First-principles data

crystal; space group; system; method; remark; magnetization M [Bohr magnetons per atom]
Fe2Ni; Cmmm; -; DFT-PBE; -; 1.91
La4PdNiO8; C2/m, No. 12; at 1.5 GPa; DFT-PBE; not the ground state; 0.11
AgSbVO4; P4322, No. 95; -; PBE+U; -; 0.00
perovskite KCoF3; Pm-3m, No. 221; -; SCAN; -; 0.60
Sr2Mn2O5; Pbam, No. 55; spins ferromagnetic; LDA+U; -; 0.89
Ti4Ni7Ge6; Im-3m, No. 229; -; PW91; -; 0.00
CuSiN2; I-42d, No. 122; at 2.5 GPa; RPBE; -; 0.21
Na2Mn2AsSb; P4mm; -; DFT-r2SCAN; not the ground state; 1.22
Cr2AlAs; P21, No. 4; +3% biaxial strain in the (100) plane; rSCAN; -; 0.81
Eu2ZnAl3; R-3m, No. 166; -; WC; -; 2.38
2H-BaMnO3; P63/mmc, No. 194; spins alternating (0001) planes; AM05; -; 0.00
CoAl; C2/m; +2% biaxial strain in the (010) plane; DFT-PBE; -; 0.15
Mn3Co2NiPb6; Cmmm; -; DFT-PBEsol; -; 0.53
MnSe; P63/mmc, No. 194; -; revPBE; not the ground state; 1.97
VPtSe4; C2/m; +2.4% biaxial strain in the (100) plane, other dimensions held; PBE+D3(BJ); -; 0.21
ferberite (FeWO4); P2/c; -0.8% uniaxial strain along [001]; DFT-PBE; -; 0.67
V3Ni2Si; Fd-3m, No. 227; -; DFT-PBE; -; 0.00
infinite-layer CaCoO2; P4/mmm, No. 123; +1% uniaxial strain along [100]; DFT-PBEsol; -; 0.50
cubic KMnF3; -; spins ferromagnetic; DFT-PBE; -; 1.00
NaKNiF4; I4mm, No. 107; +1.2% biaxial strain in the (001) plane; DFT-PBEsol; -; 0.29
V3S4; C2/m; spins ferromagnetic; r²SCAN+rVV10; -; 0.28
CuIn2GeO6; P-6m2; +1.5% biaxial strain in the (11-20) plane; PBEsol+D3(BJ); -; 0.10
Ca2V2O5; Pbam, No. 55; -; DFT-PBE; not the ground state; 0.39
Bi2FeAlO6; P4/mmm, No. 123; -; PW91; doubtful; 0.25